Calculated properties

r2SCAN meta-GGA run on Ta₂Co₆B (space group No. 225), magnetic ordering: ferromagnetic finished: mean density of states in a window of roughly ±0.2 eV centred on EF = 0.426 states/eV per atom, degree of spin polarisation around EF = -86.81 %, maximum local spin moment = 0.277 Bohr magnetons
GGA-PBEsol run on CdHf₂Mo (space group No. 123) finished: mean density of states in a window of roughly ±0.2 eV centred on EF = 0.740 states/eV per atom, average vF = 3.820 10⁵ m/s, polycrystalline shear modulus in the Voigt-Reuss-Hill approximation = 50.93 GPa, Hill-averaged Young's modulus = 134.8 GPa, C11 = 218.1 GPa, C12 = 104.7 GPa